Computed values

[r2SCAN] GeSi15 (No. 8), neutral native Ge interstitial (Ge_i), Si-rich case, periodic cell with 48 atoms (remark: doubtful): E_f = 1.33 eV
[PBE] NbP (niobium phosphide) (No. 109), neutral P-on-Nb antisite defect (P_Nb), P-rich case, periodic cell with 36 atoms (remark: doubtful: it includes the strain energy of another functional's geometry): E_f = 2.15 eV
[RPBE] InAlN2 (No. 31), neutral native In interstitial (In_i), relative to the pure elements, supercell of 32 atoms (remark: doubtful: it includes the strain energy of another functional's geometry): E_f = 8.22 eV
[PET-OMat-S (machine-learned potential)] Al4P3As (No. 160), neutral P-site vacancy (V_P) (site 2 of 6), relative to the pure elements, supercell of 48 atoms: E_f = 3.94 eV
[PBEsol] hexagonal tantalum diboride, neutral B-site vacancy (V_B), Ta-rich case, periodic cell with 24 atoms: E_f = -1.19 eV
[PBE] Si3CO8 (C2), neutral O vacancy (site 1 of 4), 24-atom cell, from the pure elements (remark: doubtful: it includes the strain energy of another functional's geometry): E_f = 4.75 eV
[RPBE] Ca4In4SbAs3 (R3m), neutral Ca vacancy (site 2 of 2), 24-atom cell, from the pure elements (remark: doubtful: it includes the strain energy of another functional's geometry): E_f = 2.32 eV
[SevenNet-0 (machine-learned potential)] HfTiO4 (hafnium titanate) (No. 4), neutral native O interstitial (O_i), relative to the pure elements, supercell of 24 atoms: E_f = 1.82 eV
[r2SCAN] Ga3AlO6 (No. 8), neutral Al-site vacancy (V_Al), relative to the pure elements, supercell of 40 atoms (remark: doubtful: it includes the strain energy of another functional's geometry): E_f = 12.83 eV
[SCC-DFTB+LJ (tight binding)] C (carbon) (No. 69), neutral native C interstitial (C_i), relative to the pure elements, supercell of 24 atoms (remark: doubtful: it includes the strain energy of another functional's geometry): E_f = 8.36 eV
[vdW-DF-C09] beta-indium monoselenide (No. 194), neutral In-site vacancy (V_In), (0001) biaxial strain ε = +1.5%, 32-atom cell, In-rich limit (remark: doubtful: it includes the strain energy of another functional's geometry): E_f = 2.53 eV
[r2SCAN] TaWMo (No. 107), neutral H interstitial (H_i), relative to the pure elements, supercell of 27 atoms (remark: doubtful): E_f = 0.27 eV
[PBE] In2GaAs2Sb (P-3m1), neutral Sb vacancy, under -0.8% of biaxial strain in the (0001) plane (on the ordered crystal's own axes), 24-atom cell, from the pure elements: E_f = 0.02 eV
[LDA] InGaPAs (No. 160), neutral native Ga interstitial (Ga_i), relative to the pure elements, supercell of 28 atoms (remark: doubtful): E_f = 2.38 eV
[LDA] CoCuSi4 (No. 166), neutral Cu-site vacancy (V_Cu), relative to the pure elements, supercell of 24 atoms (remark: doubtful: it includes the strain energy of another functional's geometry): E_f = 1.10 eV
[PBEsol] Ti2AlN MAX phase, neutral N-site vacancy (V_N), relative to the pure elements, supercell of 32 atoms: E_f = 5.06 eV
[rev-vdW-DF2] HfTiSi4 (No. 38), neutral Ti-site vacancy (V_Ti), relative to the pure elements, supercell of 30 atoms (remark: doubtful: it includes the strain energy of another functional's geometry): E_f = 2.61 eV
[PET-OMat-S+D3(BJ) (machine-learned potential)] LiH2OBr (No. 63), neutral Li-site vacancy (V_Li) (2-fold site), relative to the pure elements, supercell of 40 atoms: E_f = 3.52 eV
[PET-OMat-S (machine-learned potential)] InGaAl4Sb6 (No. 156), neutral In-on-Sb antisite defect (In_Sb) (site 1 of 6), relative to the pure elements, supercell of 36 atoms: E_f = 1.92 eV
[MACE-MPA-0+D3(BJ) (machine-learned potential)] Al3BN4 (P-42m), neutral Al vacancy (site 1 of 2), under +2.4% of biaxial strain in the (001) plane, 32-atom cell, from the pure elements: E_f = 6.61 eV
[WC] W3MoO12 (No. 75), neutral Mo-on-W antisite defect (Mo_W) (site 3 of 3), relative to the pure elements, supercell of 32 atoms (remark: doubtful: it includes the strain energy of another functional's geometry): E_f = 0.97 eV
[PBE] LiRh (P-6m2), neutral Li vacancy, 36-atom cell, Li-rich (remark: doubtful: it includes the strain energy of another functional's geometry): E_f = 1.29 eV
[PBE] defect chalcopyrite manganese thiogallate, neutral Ga-site vacancy (V_Ga) (site 1 of 2), relative to the pure elements, supercell of 35 atoms: E_f = 3.75 eV
[PET-OMat-S (machine-learned potential)] NbMoS4 (No. 187), neutral Mo-on-Nb antisite defect (Mo_Nb), relative to the pure elements, supercell of 24 atoms (remark: doubtful: it includes the strain energy of another functional's geometry): E_f = 0.23 eV